Computed values

r²SCAN run on PbHgSe2, sheet, in-plane ε_xx = ε_yy = -1.5% (remark: doubtful) finished: E_vac − E_VBM = 5.83 eV
GGA-PBE run on InGaPAs in Pmm2 finished: E_f = -0.29 eV atom⁻¹
PET-OMAD-S (machine-learned potential) run on PbCdSTe in Pmmn finished: E_f = -0.40 eV atom⁻¹
SevenNet-l3i5 (machine-learned potential) run on ordered CsI0.5Br0.5 in Fm-3m finished: E_f = -1.72 eV atom⁻¹